Simulation summary

| crystal | theory | remark | result |
|---|---|---|---|
| Σ55 (756)[11-2] symmetric tilt grain boundary in fcc Al | PBEsol | the same calculation in r2SCAN missed its lab check | σGB (grain boundary energy) 0.466 J m-2 |
| fcc Ir Σ9 (221)[1-10] symmetric tilt GB | PBEsol | the same calculation in r2SCAN missed its lab check | σGB (grain boundary energy) 1.424 J m-2 |
| Σ19 (532)[-111] symmetric tilt grain boundary in fcc Rh | r²SCAN | this method missed its lab check | grain boundary formation energy 1.379 J m-2; interfacial excess volume per unit area 0.26 Å |
| Σ3 (771)/(113)[1-10] ATGB in fcc Cu | RPBE | the same calculation in r2SCAN missed its lab check | σGB (grain boundary energy) 0.339 J m-2 |